{"formula": "YGdGe₂", "sg": "Amm2, no. 38", "case": "(010) face, 4.3 Å thick", "xc": "DFT-PBEsol", "magnetic moment per atom [Bohr magnetons per atom]": 2.0}
{"formula": "Ni₂Fe₃", "sg": "Fmmm, no. 69", "xc": "DFT-PBEsol", "magnetic moment per atom [Bohr magnetons per atom]": 1.6, "experimental value": "Fe0.6Ni0.4 (alloy, Fm-3m): saturation moment per atom = 1.82 μB"}